Simulation summary

N2H4 on an initially clean TiO2(101) surface, anatase polymorph (0.86 intact molecules per nm²) was studied in r2SCAN+rVV10, where its shortest bond length between an N atom of the adsorbate and an Ti atom of the surface equals 2.22 angstrom, its min. d(H···O), H-bond with the adsorbed molecule's N-H as the donor equals 2.12 angstrom, its largest adsorption-induced change in N-N bond length equals 0.024 angstrom and its largest Δd(N-H) on adsorption equals 0.009 angstrom.
adsorbed N2 on N/Ti-terminated TiN(100) was studied in rev-vdW-DF2, where its closest N(ads)–Ti(surf) contact equals 2.17 angstrom and its internal N-N bond length of the adsorbate equals 1.11 angstrom.